Compound  Space group  Functional  net magnetization [Bohr magnetons per atom]
RbCaMn4Sb4  P4/mmm  PBE  0.00